A complex of As on the N site and a Ga-site vacancy in α-GaN (charge -2, spin 1/2, about Cs symmetry, nucleus: Ga with 4 N at 1.94 to 1.95 Å, 5.41 Å from the atom with the most spin, mean of 2 alike) was studied in DD-PBE0 on HSE06 geometries, where its quadrupole coupling eQVzz/h of ⁶⁹Ga equals 2.99 MHz and its net spin on the atom (in its Voronoi cell) equals 0.003 electrons.